1. tetragonal Fe4MnNi5(110) (space group P4/m, no. 83), 11.7 Å thick film: GGA-PBEsol net magnetic moment 1.67 μB/atom
2. monoclinic Te2V (space group C2/m, no. 12), two-dimensional (2D) nanosheet, number of layers: 2: rMS-RPBEl net magnetic moment 0.43 μB/atom
3. hexagonal FeH3Na(11-20) (space group P63/mmc, no. 194), 10.0 Å thick film: TASK net magnetic moment 0.45 μB/atom
4. rhombohedral CrS8Sb3 (space group R-3m, no. 166): r2SCAN+rVV10 net magnetic moment 0.16 μB/atom
5. rhombohedral CoO3Ti(0001) (space group R-3, no. 148), 18.4 Å thick film: GGA-PBEsol net magnetic moment 0.60 μB/atom
6. MnFe3PtNi3 (space group P4mm), (110) surface, 7.3 Å film: r²SCAN net magnetic moment 1.98 μB/atom
7. tetragonal GaMn2Mo(110) (space group P4/mmm, no. 123), 4.2 Å thick film: GGA-PBEsol (remark: doubtful) net magnetic moment 0.78 μB/atom
8. tetragonal Fe3MnNi2(110) (space group P4mm, no. 99), 8.0 Å thick film: BEEF-vdW net magnetic moment 2.19 μB/atom
9. tetragonal B2Fe5Ga (space group I4/mcm, no. 140): GGA-PBEsol net magnetic moment 1.12 μB/atom
10. CrIr3 (space group Pm-3m): r2SCAN+rVV10 net magnetic moment 0.34 μB/atom
11. hexagonal FePt2(10-10) (space group P-62m, no. 189), 6.4 Å thick film: GGA-PBEsol net magnetic moment 1.34 μB/atom
12. GdB2, (11-20) film, about 8 Å thick, with Hf for the outermost Gd: GGA-PBEsol net magnetic moment 1.38 μB/atom
13. Ti2CrCN2 (space group Immm): HSE net magnetic moment 0.41 μB/atom
14. tetragonal Ni2P2Tm (space group I4/mmm, no. 139): r²SCAN net magnetic moment 0.31 μB/atom
15. tetragonal FePt5Zn4(110) (space group P4/mmm, no. 123), 7.9 Å thick film: HISS net magnetic moment 0.37 μB/atom
16. PuIr2Si2 (space group P4/nmm): rVV10 (remark: not the ground state) net magnetic moment 1.00 μB/atom
17. rhombohedral NiPSe3 (space group R-3, no. 148): HSE06+D3 (remark: not the ground state) net magnetic moment 0.40 μB/atom
18. hexagonal CoFe2(11-20) (space group P-6m2, no. 187), 7.3 Å thick film: HSEsol (remark: doubtful: the cells may differ in a second way, such as a distortion that only some of them made, so their differences needn't come from the stated change) net magnetic moment 2.62 μB/atom
19. tetragonal Cu4Ni4Pt(100) (space group I4/mmm, no. 139), 7.6 Å thick film: DFT-LDA (remark: doubtful) net magnetic moment 0.22 μB/atom
20. rhombohedral CrGaInO6Sc (space group R3, no. 146): HSE net magnetic moment 0.30 μB/atom
21. tetragonal As4CaCo4La (space group P4/mmm, no. 123): DFT-LDA net magnetic moment 0.29 μB/atom
22. CuZrF6 (space group C2/m), (001) surface, 12.4 Å film: mBEEF net magnetic moment 0.12 μB/atom
23. tetragonal Fe2SnU2(100) (space group P4/mbm, no. 127), 3.6 Å thick film: GGA-PBEsol (remark: doubtful) net magnetic moment 0.65 μB/atom
24. O3Y2, thin film exposing the (001) face, ca. 13 Å thick, outermost yttrium exchanged for gadolinium: HSE net magnetic moment 0.70 μB/atom
25. F2TlV, thin film exposing the (11-20) face, with a thickness of about 10 Å, orientation given in the ordered crystal's own axes: HSE net magnetic moment 0.75 μB/atom
26. SrPbZnReO6 (space group I-4): WC net magnetic moment 0.10 μB/atom
27. orthorhombic CoNiRu (space group Pmm2, no. 25): vdW-DF-cx net magnetic moment 0.58 μB/atom
28. tetragonal CrPd8(110) (space group I4/mmm, no. 139), 11.6 Å thick film: GGA-PBEsol (remark: not the ground state) net magnetic moment 0.26 μB/atom
29. CoPd (space group P-3m1), (10-10) surface, 6.8 Å film: WC net magnetic moment 1.05 μB/atom
30. Tl2MnSiSe4 (space group I-42m): HISS (remark: not the ground state) net magnetic moment 0.62 μB/atom
31. tetragonal CsFe2Sb2 (space group I4/mmm, no. 139): HISS (remark: doubtful: the cells may differ in a second way, such as a distortion that only some of them made, so their differences needn't come from the stated change) net magnetic moment 1.11 μB/atom
32. tetragonal AlFe2(001) (space group I41/amd, no. 141), 22.3 Å thick film: HSE net magnetic moment 1.77 μB/atom